Simulation summary

DFT-PBE run on cubic AlB3P4 in P-43m, no. 215 finished: AlP–BP mixing energy (F-43m endmembers as reference) = 258.1 meV per atom